First-principles data

r2SCAN meta-GGA run on Al1 Ru2 Sc4 Zn1(1 0 3) surface (#123) finished: E_surf = 1.67 J/m^2
r2SCAN meta-GGA run on AgGeSbSe3 (Cc), (010) surface finished: E_surf = 0.23 J/m^2